Simulation summary

Task: estimate the CCSD(T)//ωB97X-D3(BJ) result for the gas-phase dissociation GaMe(vinyl) → GaMe + C2H3 (remark: not checked against measurements).
Answer: bond cleavage energy at 0 K 1.73 eV

Q: What does LAK give for β-molybdenum monoboride (r2SCAN-relaxed structure, c < a < b)?
A: The specific Sharvin conductance, (001) plane is 1.23 ×10¹⁵ S/m², the specific Sharvin conductance, (100) plane is 0.893 ×10¹⁵ S/m², the specific Sharvin conductance, (010) plane is 0.959 ×10¹⁵ S/m², the specific Sharvin conductance, (110) plane is 0.912 ×10¹⁵ S/m², the specific Sharvin conductance, (101) plane is 1.05 ×10¹⁵ S/m² and the specific Sharvin conductance, (011) plane is 1.19 ×10¹⁵ S/m².

Task: estimate the LDA result for w-Al0.75Sc0.25N with mutually compensating cation and nitrogen vacancies (4.17% and 4.17% of the respective sublattices) (σ = 0, single SQS configuration, Al34Sc12N46).
Answer: stiffened longitudinal acoustic velocity along c 8.28 km s⁻¹

Q: What does rev-vdW-DF2 on r2SCAN+rVV10 geometries give for one He atom in ZrSiO4 (amorphous) (lowest-energy solute site in one amorphous cell, centred 2.78 Å from the nearest atom of the solute-free host, minimum solute–host separation r(He–O) = 2.79 Å) (remark: not checked against measurements; a learned potential made the glass)?
A: The dissolution energy (referenced to the free gas, negative if favorable) is -0.04 eV.

Task: estimate the LC-ωPBE-D3(BJ)/SMD//B3LYP-D4 result for aqueous Ge-Si scission with the HF/H3O⁺ pair as the etchant (GeH2(SiH3)-SiH3 cluster for SiGe) (3 additional explicit water molecules, 1 M preassociated etchant, direct pathway without adduct formation) (remark: this method missed its lab check; ωB97M-V's barriers for Ge and SiGe are far above those from measured etch rates).
Answer: Gibbs free energy barrier at 25 °C (largest rise from the reactants or any preceding minimum) 259.7 kJ/mol and decadic logarithm of the Eyring–Polanyi rate per bond in s⁻¹ at 25 °C with the pre-formed etchant complex at 1 mol dm⁻³ -32.7

Q: What does HSE give for Ti2Rh (I4/mmm) (r2SCAN structure)?
A: The specific Sharvin conductance, (001) plane is 0.367 ×10¹⁵ S/m², the specific Sharvin conductance, (100) plane is 0.570 ×10¹⁵ S/m², the specific Sharvin conductance, (110) plane is 0.493 ×10¹⁵ S/m², the specific Sharvin conductance, (101) plane is 0.549 ×10¹⁵ S/m² and the specific Sharvin conductance, (111) plane is 0.495 ×10¹⁵ S/m².

Task: estimate the r²SCAN result for polar orthorhombic (Pca21) HfO2 with Er on 6.25% of the cation sites and compensating vacancies on 1.56% of the O sites ((001) film at 0% biaxial strain, one quasi-random Hf30Er2O63 cell) (remark: not checked against measurements).
Answer: unit-cell dimension a 5.260 Å, lattice constant b 5.044 Å and c lattice parameter 5.087 Å

Task: estimate the HSE06 (partly with r2SCAN force constants) + T-matrix and Boltzmann transport result for a substitutional C impurity at the Al site in sapphire (alumina) (neutral charge state, 1 unpaired electron, off-center C, directionally averaged) (remark: the same calculation in r2SCAN missed its lab check; leaves out scattering by the defect's spin or reorientation).
Answer: lattice thermal conductivity at 300 K for a defect concentration of 1 × 10¹⁷ cm⁻³ 37.3 W/(m·K), 300 K lattice thermal conductivity at a defect density of 1E18 cm-3 37.2 W/(m·K), lattice thermal conductivity (LTC) with 1 × 10^19 defects/cm^3 at T = 300 K 36.5 W/(m·K), kph (300 K, defect conc. 1e20 cm⁻³) 31.3 W/(m·K) and lattice thermal conductivity κL (300 K, 1e21 defects/cm³) 19.0 W/(m·K)

Task: estimate the rev-vdW-DF2 result for an adlayer of Cp on Ru(10-11) (0.93 nm² cell).
Answer: surface work function at 1.1 adsorbates/nm² 4.37 eV, mean Bader charge per adsorbate at 1.1 per nm² -0.54 e, surface work function at 2.2 adsorbates/nm² 3.98 eV, mean Bader charge per adsorbate at 2.2 per nm² -0.43 e, surface work function at 3.2 adsorbates/nm² 3.71 eV and mean Bader charge per adsorbate at 3.2 per nm² -0.58 e

Q: What does r2SCAN-D4//ωB97X-D3(BJ) give for the reaction PHF2(g) + e⁻ → PF2⁺(g) + H(g) + 2e⁻ (remark: not checked against measurements)?
A: The thermochemical onset at 0 K is 12.03 eV.

Task: estimate the GGA-PBEsol result for cation–anion codoped Pca2₁ Hf0.5Zr0.5O2 (Al on 3.12% of cation sites, F on 1.56% of anion sites) (stress-free, single Zr16Hf15AlO63F special quasirandom structure, collective polarization reversal through the Pbcm intermediate with oxygen crossing the cation planes) (remark: not checked against measurements).
Answer: ΔEsw (switching barrier) 144.1 meV per formula unit, reaction energy of polarization switching, E_final − E_initial, without dopant rearrangement 0.8 meV per formula unit and half the switched polarization along c 69.0 μC/cm2

Q: What does ωB97X-D3(BJ) give for the pre-reaction complex of the gas-phase protolysis WOCl4 + N2H4 → WO(NH2NH)Cl3 + HCl (spin multiplicity 1)?
A: The hydrogen–chlorine distance for the bond that the reaction forms is 2.64 Å and the Mayer bond order for the hydrogen–chlorine bond established in the course of the reaction is 0.02.

Task: estimate the r2SCAN+rVV10 result for Pr-substituted m-phase ZrO2 (P21/c) with a Pr cation fraction of 6.25% and a compensating O-vacancy fraction of 1.56% (σ = 0, single SQS configuration, Zr30Pr2O63) (remark: not checked against measurements).
Answer: polycrystalline bulk modulus in the Hill approximation 152 GPa and Hill average of the shear modulus, μH 87 GPa

Task: estimate the PBEsol + Boltzmann transport with a constant relaxation time result for LuCuSn (P63/mmc) (DFT-r2SCAN optimised crystal structure) (remark: the same calculation in r2SCAN missed its lab check on Hall coefficients for a constant mean free path; the mean Hall coefficient's sign depends on the scattering that is assumed).
Answer: weak-field ordinary Hall coefficient at 295 K with the magnetic field along the a axis 0.488 ×10⁻¹⁰ m³/C, RH (ordinary, B → 0, B ∥ c, T = 295 K, negative if electron-like) 2.43 ×10⁻¹⁰ m³/C and 295 K ordinary Hall coeff. (low field, avg. over directions, − for electrons, + for holes) 1.13 ×10⁻¹⁰ m³/C

Q: What does LAK give for PtSbSe (P213) (DFT-r2SCAN optimised crystal structure)?
A: The specific Sharvin conductance, (001) plane is 0.341 ×10¹⁵ S/m², the specific Sharvin conductance, (110) plane is 0.323 ×10¹⁵ S/m² and the specific Sharvin conductance, (111) plane is 0.328 ×10¹⁵ S/m².

Q: What does HSE06-D3(BJ)//r2SCAN+rVV10 give for the etch step (*O)2Si(OH)2 + HF(g) + NH3(g) → (*O)SiF(OH)2 + *OH + NH3(g) (HF breaking the Si-O back bond, with NH3 as the proton's relay) on hydroxylated (0001) surface of α-quartz SiO2 with 9.7 geminal silanol groups nm⁻² (in-plane supercell area: 1.44 nm2) (remark: not checked against measurements; a better way to the gas may need less)?
A: The desorption energy of the volatile product is 0.55 eV.

Task: estimate the vdW-DF2 result for Mo(NMe2)4 adsorbed on bare RuO2(110) (coverage 0.85 per nm², intact) (remark: the same calculation in r2SCAN+rVV10 missed its lab check; at best metastable, as a reacted form is lower in r2SCAN+rVV10).
Answer: adsorption energy, defined as E(adsorbate/surface) − E(surface) − E(free adsorbate) -3.32 eV

Q: What does r2SCAN with HSE06 band edges + a hydrogenic model with r2SCAN's band mass give for a substitutional Zr impurity at the In site in bixbyite indium oxide (substituting at Wyckoff site 24d with 6 O around it at a mean 2.19 Å, best-case growth environment for doping, Zr and In chemical potentials -5.1 and -0.02 eV versus their elemental reservoirs) (remark: not checked against measurements)?
A: The defect formation energy at the valence band maximum (q = 0) is -0.20 eV.

Task: estimate the ωB97X-D3(BJ) result for gaseous AsH2(SiH3)⁺ (doublet, cation of: (silyl)arsine).
Answer: ZPVE 1.100 eV, harmonic frequency of the softest vibrational mode 101 cm-1 and highest harmonic frequency 2385 cm-1

Task: estimate the r2SCAN ΔSCF on r2SCAN+rVV10 geometries result for an F atom (bonded to Si; one of 2 alike) of intact adsorbed SiF4 on hydroxylated monoclinic HfO2 (-111) facet with 2.3 terminal OH and 2.3 μ-OH groups per nm² (surface coverage 0.76 nm⁻²) (remark: its lab check passed, but had no case like this).
Answer: F 1s binding energy (referenced to the vacuum level of the adsorbate-free surface, calibrated to one measured line) 690.53 eV

Task: estimate the optB88-vdW//r2SCAN+rVV10 result for the reaction [C4H9S]* + Ru(tmm)(CO)3 → [C4H9S]Ru(tmm)(CO)2* + CO (Ru(tmm)(CO)3 = tricarbonyl(trimethylenemethane)ruthenium) at a full inhibitor layer of butanethiol (bound by BuSH + OH* → C4H9S* + H2O; 3.1 per nm²), less one molecule per cell, on a-Ta2O5 slab with 4.7 surface OH per nm² (1.27 nm² periodic slab model) (remark: not checked against measurements; one patch of a glass that a learned potential made; the slab has a lower form).
Answer: ΔEr for forming the adsorbed products from the non-interacting reactants 0.36 eV and energy of the separated products relative to the separated reactants 0.58 eV

Task: estimate the PBEsol + non-self-consistent spin-orbit coupling on rescaled r2SCAN geometries result for an isolated 2.98 nm thick (0001) slab of tungsten carbide (P-6m2) (21 atomic layers, W-terminated on both sides, T = 300 K, transport along [11-20]) (remark: not checked against measurements).
Answer: ballistic electrical conductance per unit transverse length 12.7 G₀/nm, G_ballistic/A 0.332 ×10¹⁵ S/m², ballistic conductance per unit area normalised by its bulk value 1.11 and bulk-normalized conductivity (CRTA, same τ as bulk) 1.08

Task: estimate the ωB97X-D3(BJ) result for the protonolysis reaction SiF4(g) + N2H4(g) → SiF3NHNH2(g) + HF(g).
Answer: entropy of reaction at 298 K and 1 bar 3.9 J/(mol K) and ΔZPE of reaction -8.9 kJ/mol

Q: What does r2SCAN on rescaled PBEsol geometries give for (0001) cleavage with Re replacing Co atoms at the fracture plane in cobalt (P63/mmc) (Re coverage 4.78 atoms nm⁻² or 1 per 4 primitive 1×1 cells, no net cell charge, cleavage through a 1.98 Å interlayer gap) (remark: not checked against measurements)?
A: The relaxed work of separation W_sep (both surfaces combined) is 4.61 J/m².

Task: estimate the r²SCAN result for a Zn atom (bonded to 4 O; 3.59 Å from the defect) at an O vacancy (charge +2; the missing O was bonded to 1 Ga and 3 Zn; nearest metals Zn at 1.8 Å, Zn at 2.3 Å, Zn at 2.3 Å, Ga at 2.3 Å and Ga at 3.2 Å) in amorphous In-Ga-Zn-O (In:Ga:Zn = 1:1:4) (remark: such values missed their lab check; a learned potential made the glass; includes a lasting rearrangement of the glass).
Answer: C_Q(⁶⁷Zn) 16.3 MHz and EFG tensor asymmetry 0.30

Q: What does r2SCAN+rVV10 give for the etch step *AlF + HF(g) → *AlF-F + H (on 1 N) (HF splitting its H-F bond) on AlN(10-10) surface passivated with one fluorine atom on every top-layer aluminum and one hydrogen atom on every top-layer nitrogen (lateral cell size: 0.93 nm²) (remark: not checked against measurements)?
A: The adsorption energy of the pre-reaction complex (negative if exothermic) is -0.57 eV and the relative energy of the product (separated reactants = 0) is -0.03 eV.

Q: What does LDA give for the antipolar Pbca phase of ZrO2 with 3.12% cation-site La and 1.56% anion-site F substitution (σ = 0, single SQS configuration, Zr31LaO63F) (remark: not checked against measurements)?
A: The relative energy (polar Pca2_1 phase = 0) is -12.7 meV per formula unit.

Q: What does ωB97M-V/SMD//B3LYP-D4 with no outer waters give for aqueous [MoOF3(HF)(H2O)] (distorted octahedral, doublet)?
A: The orbital energy of the HOMO is -9.371 eV, the LUMO energy (may be a diffuse state) is -0.201 eV, the implicit-solvent free energy of solvation is -115.2 kJ/mol and the total dipole μ_tot is 10.29 D.

Q: What does PBE0-D3(BJ)//ωB97X-D3(BJ) give for the gas-phase dissociative electron attachment e⁻ + Hf(NMe2)(OH)3 → Hf(OH)3 + NMe2⁻ (remark: not checked against measurements)?
A: The thermochemical onset at 0 K is 3.41 eV.

Q: What does r2SCAN+rVV10//rev-vdW-DF2 give for an adlayer of atomic Mo on Mo/Si-terminated tetragonal MoSi2(110) (1.25 nm² cell) (remark: not checked against measurements; at best metastable in rev-vdW-DF2)?
A: The mean formation energy per adsorbate at 17.6 per nm², against Mo(s) is 0.82 eV.

Q: What does harmonic transition-state theory on rev-vdW-DF2 give for the reaction Rh(cyclo[CH2CHCHCHCHCH])(MeCp)* → Rh(MeCp)* + cyclo[CH2CHCHCHCHCH]* on Rh(211) (remark: this method missed its lab check on barriers; a bond is so stretched that an adsorbate may be little more than its pieces)?
A: The log10 k_fwd (s⁻¹) at 200 °C is 9.0, the log10 k_fwd (s⁻¹) at 300 °C is 9.8 and the log10 k_fwd (s⁻¹) at 400 °C is 10.3.

Task: estimate the r2SCAN+rVV10 result for polar orthorhombic HfO2 (space group 29) with a cation-site Ti fraction of 6.25% (film orientation (111), -3% biaxial strain, Hf30Ti2O64 simulation cell, one quasi-random structure) (remark: not checked against measurements).
Answer: average clamped static dielectric constant 21.1, film k value (static, out-of-plane, fixed strain) 23.4, direction-averaged optical permittivity 4.90, static relative permittivity εr along the long axis a at constant strain 18.7, b-axis static k value at fixed strain 22.3 and low-frequency dielectric constant along [001], the polar axis, at constant strain 22.1